Calculated properties

Formula & Theory & Remark & Result \\
\hline
Ti monomer at a close-packed step on Rh(100) & transition-state theory on PBEsol & the same calculation in r2SCAN+rVV10 missed its lab check on barriers; the prefactor is assumed, and may be tenfold off & rate per path of descending the step by exchange (25 °C) 0.019 s⁻¹; rate per path of descending the step by exchange (100 °C) 13 s⁻¹; rate per path of descending the step by exchange (250 °C) 23000 s⁻¹; rate per path of descending the step by exchange (400 °C) 1.4e+06 s⁻¹ \\
Nb monomer at a close-packed step on W(110) & transition-state theory on PBEsol with r2SCAN+rVV10's prefactor & the same calculation in r2SCAN+rVV10 missed its lab check on barriers; the prefactor is assumed, and may be tenfold off & rate per path of descending the step by exchange (25 °C) 9.1e-11 s⁻¹; rate per path of descending the step by exchange (100 °C) 2.8e-06 s⁻¹; rate per path of descending the step by exchange (250 °C) 0.35 s⁻¹; rate per path of descending the step by exchange (400 °C) 240 s⁻¹ \\
one Ir adatom at the A step of Hf(0001), the step with a square microfacet & transition-state theory on RPBE with PBEsol's prefactor & the same calculation in r2SCAN+rVV10 missed its lab check on barriers; the slab's magnetism may be an artefact; the prefactor is assumed, and may be tenfold off & rate per path of descending the step by exchange (25 °C) 0.10 s⁻¹; rate per path of descending the step by exchange (100 °C) 51 s⁻¹; rate per path of descending the step by exchange (250 °C) 61000 s⁻¹; rate per path of descending the step by exchange (400 °C) 3.1e+06 s⁻¹ \\
one Au adatom at the A step of Zr(0001), the step with a square microfacet & transition-state theory on r2SCAN+rVV10 with PBEsol's prefactor & this method missed its lab check on barriers; the slab's magnetism may be an artefact; the prefactor is assumed, and may be tenfold off & rate per path of descending the step by exchange (25 °C) 440000 s⁻¹; rate per path of descending the step by exchange (100 °C) 9e+06 s⁻¹; rate per path of descending the step by exchange (250 °C) 2.7e+08 s⁻¹; rate per path of descending the step by exchange (400 °C) 1.8e+09 s⁻¹ \\
Co monomer at a close-packed step on Ag(100) & transition-state theory on RPBE with r2SCAN+rVV10's prefactor & the same calculation in r2SCAN+rVV10 missed its lab check on barriers; the prefactor is assumed, and may be tenfold off & rate per path of descending the step by exchange (25 °C) 1.2e+09 s⁻¹; rate per path of descending the step by exchange (100 °C) 5.9e+09 s⁻¹; rate per path of descending the step by exchange (250 °C) 3.7e+10 s⁻¹; rate per path of descending the step by exchange (400 °C) 1e+11 s⁻¹ \\
one Sb adatom at the A step of Cu(111), the step with a square microfacet & transition-state theory on RPBE with r2SCAN+rVV10's prefactor & the same calculation in r2SCAN+rVV10 missed its lab check on barriers; the prefactor is assumed, and may be tenfold off; only a scale, as the barrier is under 3 kT & rate per path of descending the step by exchange (250 °C) 1.4e+11 s⁻¹; rate per path of descending the step by exchange (400 °C) 2.4e+11 s⁻¹ \\
one Fe adatom at the A step of Ir(111), the step with a square microfacet & transition-state theory on PBEsol with r2SCAN+rVV10's prefactor & the same calculation in r2SCAN+rVV10 missed its lab check on barriers; the prefactor is assumed, and may be tenfold off & rate per path of descending the step by exchange (25 °C) 0.00063 s⁻¹; rate per path of descending the step by exchange (100 °C) 0.89 s⁻¹; rate per path of descending the step by exchange (250 °C) 3500 s⁻¹; rate per path of descending the step by exchange (400 °C) 340000 s⁻¹ \\